First-principles data

an As dangling bond (backed by two Ga) with added OH near the interface of Al2O3 on As-terminated GaAs(001), 0.7 Å into the GaAs from interface 1, the upper As-terminated (001) face of GaAs against Al2O3 by r²SCAN (remark: one site in one model; the passivant doesn't stay bonded at the defect; the defect moves or rebonds away from this site; this method missed its lab check) => r(O-H) at charge 0 0.962 angstrom, harmonic O-H stretch frequency at charge 0 3765 1/cm, anharmonic ν(O-H), q = 0 3567 1/cm, harmonic ν(O-D) at q = 0 2741 1/cm, anharmonic ν(O-D), q = 0 2636 1/cm